First-principles data

crystal	space group	case	method	remark	substitution energy E_sub [eV]
chalcopyrite AgInSe2	I-42d	bismuth-on-silver substitution (Bi_Ag), site fraction 1/8	PBEsol+D3	doubtful: it includes the strain energy of another functional's geometry	1.88